First-principles data

* (111) fluorite-type RaF2 surface: r2SCAN+rVV10 ionisation energy 7.4 eV
* (0001) trigonal RbScMo2O8 surface (No. 164): r2SCAN+rVV10 ionisation energy 6.7 eV
* monoclinic Ho3Pt7Ge4 (No. 12): r2SCAN meta-GGA modulus of rigidity 57 GPa, Young's modulus (Y) 153 GPa
* tetragonal Sr2SiO3Cl2 (No. 87): Boltzmann equation in r2SCAN relative coherence contribution to the lattice thermal conductivity at 300 K (BTE, r2SCAN) 32.65 %, r2SCAN Boltzmann-transport lattice thermal conductivity anisotropy (highest/lowest direction) at 300 K 1.14, minimum principal component of κ_ph(300 K) from the BTE at the r²SCAN level 0.95 W m-1 K-1, r2SCAN Boltzmann-equation mean phonon linewidth relative to frequency at 300 K 4.34 %, avg. lattice thermal conductivity (LTC) at 300 K with the r2SCAN meta-GGA 1 W m-1 K-1
* NaGaTe2 (I4/mcm): r2SCAN meta-GGA ion-clamped dielectric constant (r²SCAN) 7.97
* CdInPS (R3m): Boltzmann equation in r2SCAN+rVV10 relative coherence contribution to the lattice thermal conductivity at 300 K (BTE, r2SCAN) 0.31 %, r2SCAN Boltzmann-transport lattice thermal conductivity anisotropy (highest/lowest direction) at 300 K 1.10, minimum principal component of κ_ph(300 K) from the BTE at the r²SCAN level 16.51 W m-1 K-1, r2SCAN Boltzmann-equation mean phonon linewidth relative to frequency at 300 K 0.63 %, average κ_L at 300 K (BTE, r2SCAN) 17.61 W m-1 K-1
* rhombohedral AlSiP (No. 160): r2SCAN meta-GGA calculated VBM–CBM gap 1.4 eV
* orthorhombic BiZn2O2(PO4) (No. 62): DD-RSH-CAM with spin-orbit coupling calculated DD-RSH-CAM minimum direct gap minus fundamental gap 0.00 eV
* SrAlSiN3 (P21), (001) surface: r2SCAN meta-GGA surface energy σ 1.4 J m-2
* (310) tetragonal Sc4TiN4 surface (No. 87): r2SCAN meta-GGA workfunction 2.4 eV
* tetragonal SrCdBi2 (No. 139): Meep, on r2SCAN extinction ratio of the wire-grid polariser at a wavelength of 248 nm 21.7 dB, transmission of the wire grid at 248 nm 50 %
* orthorhombic InAl2N3 (No. 36): G0W0 from r2SCAN, with spin-orbit coupling where it matters, averaged at 300 K, over all directions direction-averaged hole mass from G0W0 1.70 m_e
* hexagonal Ta6Ga5 (No. 194): Meep, on r2SCAN dense-line contrast of the mask 95.1 %, two-pitch best-focus delta of the mask 5.4 nm
* (0001) hexagonal SrGaSn surface (No. 194): r2SCAN meta-GGA surface energy σ 0.8 J m-2
* (010) orthorhombic ZnAlON surface (No. 29): r2SCAN meta-GGA ionisation energy 5.8 eV
* Na3BeAlSi2O8 (P21212): HSE06 hybrid DFT calculated VBM–CBM gap 6.2 eV
* monoclinic SbS2 (No. 4): DD-RSH-CAM with spin-orbit coupling calculated VBM–CBM gap 1.7 eV
* (111) cubic Nb6InSb surface (No. 200): r2SCAN meta-GGA surface energy σ 2.0 J m-2
* orthorhombic InBr2 (No. 52): HSE06+D3 volume 36 Å3/atom
* (010) monoclinic Sb2S3 surface (No. 14): r2SCAN+rVV10 ionisation energy 5.9 eV
* rhombohedral UHf4N5 (No. 166): r2SCAN meta-GGA volume 12 Å3/atom
* Ca2AuIn8 (P4/mmm): r2SCAN meta-GGA ΔE_f -0.4 eV per atom
* monoclinic GaAl2Te3 (No. 12): first-order quasi-harmonic phonons in HSE06+D3 (with r2SCAN's k-mesh correction) Reuss bound on the bulk modulus at 300 K calculated with the HSE06 hybrid functional 23.8 GPa, V(300 K) from first-order QHA with HSE06 29.33 Å3/atom, fraction of the positive contribution to thermal expansion canceled by modes with negative Grüneisen parameters at 300 K (HSE06) 1 %
* normal spinel MgAl2O4, gap: HSE06: the Bethe-Salpeter equation (on r2SCAN's bands) lowest singlet exciton binding energy from the Bethe–Salpeter equation 0.602 eV, splitting between the lowest singlet and the lowest bright exciton 0.000 meV, E(first non-dark singlet) − E(S_1) 0.000 meV, total oscillator strength density of the lowest-lying bright exciton 8.29 per nm³, oscillator strength f of the lowest-energy bright exciton, maximized over light polarization 8.3 per nm³, E(S_1) − E(T_1) 95.8 meV
* orthorhombic NaInSn2 (No. 19): HSE06 hybrid DFT calculated VBM–CBM gap 0.5 eV
* orthorhombic Pd5ZnAl2 (No. 55): r2SCAN+rVV10 modulus of rigidity 71 GPa, Young's modulus (Y) 188 GPa
* (001) triclinic MgMn2(PO4)2 surface (No. 2): r2SCAN+U surface energy σ 0.5 J m-2
* cubic Ca3YIn4 (No. 229): r2SCAN meta-GGA magnetic moment 0.0 μB per atom
* cubic FeCo7 (No. 225): revTPSS volume 11 Å3/atom
* (001) tetragonal NaHg2In2 surface (No. 139): r2SCAN meta-GGA surface energy σ 0.5 J m-2
* cubic Ba6ThO8 (No. 225): Boltzmann equation in r2SCAN r2SCAN coherence fraction κ_C/(κ_P + κ_C) at 300 K 23.8 %, r2SCAN Boltzmann-transport lattice thermal conductivity anisotropy (highest/lowest direction) at 300 K 1.00, minimum principal component of κ_ph(300 K) from the BTE at the r²SCAN level 1.60 W m-1 K-1, mode-averaged phonon linewidth normalized by frequency at 300 K with the r2SCAN meta-GGA 7.9 %, average κ_L at 300 K (BTE, r2SCAN) 1.60 W m-1 K-1
* orthorhombic Ca2LaGa4 (No. 71): r2SCAN meta-GGA volume 25 Å3/atom